Computed values

formula	symmetry	functional	density of states within about 0.2 eV of the Fermi level [states/eV per atom]	energy relative to the I4/mcm structure [meV/atom]
InAlS2	C2/m	r2SCAN+rVV10	0.036	61.28